* aqueous-phase [Ca(C6H6O7)(H2O)5], dodecahedral, singlet, ligand bound by 1 alcohol OH and 2 carboxyl O, protonated at carboxyl O and coordinated alcohol O; ligand, in any protonation state: citrate: ωB97M-V/SMD//B3LYP-D4 with no outer waters smallest Wiberg index between calcium and a coordinated carboxyl oxygen 0.06, largest Wiberg index of the Ca–O bonds to carboxyl donor atoms 0.07, Wiberg index for Ca bonding to the coordinated alcohol OH of the ligand 0.04, smallest Wiberg bond order among the Ca–OH2 bonds 0.04, highest WBI among the Ca–H2O bonds 0.06